crystal, system, method, remark, smallest-magnitude principal value of the ⁹³Nb hyperfine tensor [MHz], ⁹³Nb HFC principal value (middle in magnitude) [MHz], largest-magnitude principal value of the ⁹³Nb hyperfine tensor [MHz], core-polarization contribution to the ⁹³Nb isotropic hyperfine coupling constant [MHz]
monoclinic zirconia, "defect pair of a Nb-for-Zr substitution and a F-for-O substitution (Nb(Zr)–F(O)), charge 0, spin 1, on the O site with 3 Zr at a mean 2.09 Å, about C1 symmetry, nucleus: Nb with 6 O at 2.09 to 2.28 Å and 1 F at 2.22 Å, part of the defect and with the most spin", HSE, "transition-metal guests' couplings missed their lab check; much of the isotropic part may be the PAW potential's error; the PAW potential put a test molecule's isotropic part far off; the orbital term is left out, and may be large", -223, -274, -325, -44.4